DFT results

Compound & Symmetry & Case & Functional & Remark & Result \\
\hline
V6Ru7 & R-3m & +1.5% uniaxial strain along [0001], other dimensions held & r²SCAN & - & DOS near E_F (about ±0.4 eV) 1.047 states/eV per atom; ΔE vs. the undeformed cell 3.699 meV atom⁻¹; uniaxial tensile stress (negative in compression) 6.299 GPa \\
MgCdGe2As4 & C2 & I-4 order & optB88-vdW & - & theoretical band gap 0.20 eV \\
Ir2Pt3Ni2 & R3m & - & GGA-PBEsol & - & V/N 13.6 Å^3/atom \\
Pt4CoAl5 & P4/mmm & +4.5% shear strain between [001] and [100] & PBEsol+SOC & - & net spin moment 0.06 Bohr magnetons per atom \\
Ag8InSn2 & C2/m & - & GGA-PBEsol & - & lowest zone-center optical phonon frequency (negative if imaginary) 55.28 cm-1 \\
manganese mononitride (MnN) & I4/mmm & - & PET-OMat-S (machine-learned potential) & - & V/N 8.4 Å^3/atom \\
C6H4Br2O2Se & Pc & at 1.5 GPa & HSE06+D3(BJ) & doubtful & directionally averaged hole effective mass (harmonic mean) 4.165 m_e \\
MnTaMoIr & F-43m & - & GGA-PBEsol & - & V/N 14.8 Å^3/atom \\